Calculated properties

NaLi2CrO4 (space group I-42m), Ca substituting for Na, 1 in 4
functional: M06-SX
calculated highest occupied to lowest unoccupied eigenvalue gap: 0.000 eV
net spin magnetic moment per cell: 5 μB
largest atomic spin magnetic moment: 1.573 μB